DFT results

DFT-r2SCAN gives the (101) Ru2LaP2 surface (No. 139) (7.5 Å thick film) a work function of 4.7 eV.